{"formula": "the reaction Mo((CH3)3CN)2Cl2* → Mo((CH3)3CN)Cl2* + (CH3)3CN* on Mo(110) precovered with 9.1 CO per nm²", "case": "1.75 nm² cell", "xc": "rev-vdW-DF2", "remark": "this method missed its lab check on clean surfaces' barriers; the barrier may be far too high, as the path may not begin at the reactant's lowest pose; the surface itself rearranges; the layer rearranges into a higher form than its reference, and a lower one may exist; the clean surface was searched harder than the layer; only an estimate, as no saddle converged", "transition-state destabilization relative to the clean surface, both energies referenced to the gas (positive = less stable) [eV]": 4.13}
{"formula": "H₂O* + F* → HF* + OH* on Ir(211) (12.8 F/nm² precoverage)", "case": "1.09 nm² cell", "xc": "RPBE//rev-vdW-DF2", "remark": "the layer rearranges into a higher form than its reference, and a lower one may exist; it binds differently on the clean surface; the clean surface's value is doubtful; the top lies below the separated reactants or products", "transition-state destabilization relative to the clean surface, both energies referenced to the gas (positive = less stable) [eV]": 0.66}
{"formula": "dissociation of adsorbed SiHCl₃ into adsorbed SiHCl₂ and Cl on the Si-terminated (111) surface of C54-phase TiSi₂ with 8.8 preadsorbed Si atoms per nm²", "case": "1.36 nm² cell", "xc": "rev-vdW-DF2", "remark": "this method missed its lab check on clean surfaces' barriers; it binds differently on the clean surface", "transition-state destabilization relative to the clean surface, both energies referenced to the gas (positive = less stable) [eV]": 0.21}
{"formula": "the reaction Ru(cymene)(tmm)* → Ru(CH2C(CH)CH2)(cymene)* + H* on Ru(0001) precovered with 1.9 tmm per nm²", "case": "1.59 nm² cell, cymene: p-cymene, tmm: trimethylenemethane", "xc": "rev-vdW-DF2", "remark": "this method missed its lab check on clean surfaces' barriers; the barrier may be too low, as DFT didn't follow the whole path; the clean surface's value is doubtful; it binds differently on the clean surface", "transition-state destabilization relative to the clean surface, both energies referenced to the gas (positive = less stable) [eV]": 0.64}
{"formula": "the reaction Cu(P(CH3)3)(acac)* → Cu(acac)* + P(CH3)3* on Al-terminated θ-CuAl2(001) precovered with 5.5 C2H5 per nm²", "case": "1.83 nm² cell, acac: acetylacetonate", "xc": "rev-vdW-DF2", "remark": "this method missed its lab check on clean surfaces' barriers; the surface itself rearranges; the layer rearranges into a higher form than its reference, and a lower one may exist; a lower path, on which other bonds change too, may exist; it binds differently on the clean surface; the clean surface's value is doubtful", "transition-state destabilization relative to the clean surface, both energies referenced to the gas (positive = less stable) [eV]": 2.94}
{"formula": "surface reaction W(CH₃)₆_ad → W(CH₂)(CH₃)₅_ad + H_ad on Si-terminated WSi₂(112) (tetragonal phase) in the presence of 6.4 coadsorbed Cl per nm²", "case": "1.24 nm² cell", "xc": "r2SCAN+rVV10//rev-vdW-DF2", "remark": "the same calculation in rev-vdW-DF2 missed its lab check on clean surfaces' barriers; the layer has a lower arrangement that the search missed; the surface itself rearranges; the layer rearranges into a higher form than its reference, and a lower one may exist; may include a further rebuilding of the surface; only an estimate, as no saddle converged; the clean surface's value is doubtful", "transition-state destabilization relative to the clean surface, both energies referenced to the gas (positive = less stable) [eV]": 0.62}
{"formula": "the reaction Ni(tmeda)Cl2* → Ni(tmeda)Cl* + Cl* on Ni/Si-terminated NiSi(111) precovered with 2.6 Si per nm²", "case": "1.54 nm² cell, tmeda: tetramethylethylenediamine", "xc": "optB88-vdW//rev-vdW-DF2", "remark": "the same calculation in rev-vdW-DF2 missed its lab check on clean surfaces' barriers; the surface itself rearranges; further bonds break past the saddle; it binds differently on the clean surface", "transition-state destabilization relative to the clean surface, both energies referenced to the gas (positive = less stable) [eV]": 0.39}
{"formula": "SiH₂Cl₂* scission to SiHCl₂* + H* on Si-terminated PtSi (011) (axis convention b < a < c) precovered by 15.8 Si nm⁻²", "case": "1.58 nm² cell", "xc": "rev-vdW-DF2", "remark": "this method missed its lab check on clean surfaces' barriers; the search may have missed a lower arrangement of the layer; it binds differently on the clean surface", "transition-state destabilization relative to the clean surface, both energies referenced to the gas (positive = less stable) [eV]": 0.26}